Simulation summary

GGA-PBEsol run on tetragonal FSbSe2 (P42/mmc, tetragonal) finished: average DOS within approximately ±0.2 eV of the Fermi level = 0.774 states/eV per atom
GGA-PBE run on hexagonal Ag5Eu (P6/mmm, hexagonal), -0.5% (0001) biaxial strain (remark: doubtful) finished: average DOS within approximately ±0.2 eV of the Fermi level = 0.878 states/eV per atom, spin polarization P close to the Fermi level = 55.92 %
RPBE run on NbWS4 (Cm), on the lattice of NbWSe4 finished: average DOS within approximately ±0.2 eV of the Fermi level = 0.410 states/eV per atom
GGA-PBE run on WN (P-6m2), on the lattice of TaN finished: average DOS within approximately ±0.2 eV of the Fermi level = 0.551 states/eV per atom, average Fermi velocity = 6.552 10⁵ m/s, Hill shear modulus = 127.8 GPa, VRH Young's modulus = 335.3 GPa, C11 = 509.9 GPa, C12 = 132.5 GPa; vs expt.: unstrained WN (phase not stated): Young's modulus 390 GPa (single crystal)
MS2 run on IrO2 (P42/mnm), +2% biaxial strain in the (110) plane finished: average DOS within approximately ±0.2 eV of the Fermi level = 0.517 states/eV per atom
GGA-PBE run on monoclinic Ge2Ni3PtSi2 (Pm, monoclinic), -1% (001) biaxial strain finished: average DOS within approximately ±0.2 eV of the Fermi level = 0.349 states/eV per atom, ΔE vs. the undeformed cell = 1.841 meV atom⁻¹, mean in-plane stress (negative in compression) = -2.119 GPa
GGA-PBEsol run on cubic Li3Ti (Pm-3m, cubic) finished: average DOS within approximately ±0.2 eV of the Fermi level = 1.800 states/eV per atom, average Fermi velocity = 1.183 10⁵ m/s
GGA-PBEsol run on SmLaRh2Ni2 (Imm2) finished: average DOS within approximately ±0.2 eV of the Fermi level = 2.138 states/eV per atom, spin polarization P close to the Fermi level = 73.90 %, max. atomic spin moment m_s = 5.377 Bohr magnetons
GGA-PBEsol run on rhombohedral COV2 (R-3m, rhombohedral), -3% (0001) biaxial strain finished: average DOS within approximately ±0.2 eV of the Fermi level = 0.553 states/eV per atom, average Fermi velocity = 3.947 10⁵ m/s, ΔE vs. the undeformed cell = 27.53 meV atom⁻¹, mean in-plane stress (negative in compression) = -16.75 GPa
DFT-LDA run on AuSn8Sb (C222) finished: average DOS within approximately ±0.2 eV of the Fermi level = 0.477 states/eV per atom
r²SCAN run on tetragonal NbRu4Ta2W (P4mm, tetragonal), under an applied pressure of 8 GPa finished: average DOS within approximately ±0.2 eV of the Fermi level = 0.840 states/eV per atom
GGA-PBE run on monoclinic Ni3PtSi4 (Pm, monoclinic) finished: average DOS within approximately ±0.2 eV of the Fermi level = 0.300 states/eV per atom
AM05 run on tetragonal zirconium silicon telluride (ZrSiTe) (P4/nmm, tetragonal) finished: average DOS within approximately ±0.2 eV of the Fermi level = 0.252 states/eV per atom
GGA-PBEsol run on rhombohedral AsB2N (R3m, rhombohedral), in the B2NP lattice finished: average DOS within approximately ±0.2 eV of the Fermi level = 0.085 states/eV per atom
GGA-PBEsol run on L12 Ni3Pt (Pm-3m, cubic) finished: average DOS within approximately ±0.2 eV of the Fermi level = 1.627 states/eV per atom, spin polarization P close to the Fermi level = -64.64 %, Hill shear modulus = 102.4 GPa, VRH Young's modulus = 268.4 GPa, C11 = 319.9 GPa, C12 = 194.3 GPa
TPSS run on rhombohedral CuFInN (R3m, rhombohedral) finished: average DOS within approximately ±0.2 eV of the Fermi level = 0.232 states/eV per atom, average Fermi velocity = 1.941 10⁵ m/s